Simulation summary

compound & space group & system & method & volume [Å³ per atom] \\
\hline
ordered Sn₀.₁₂₅Si₀.₈₇₅C & R3m & -1.5% uniaxial strain along [0001] & PET-OMAD-S+D3(BJ) (machine-learned potential) & 11 \\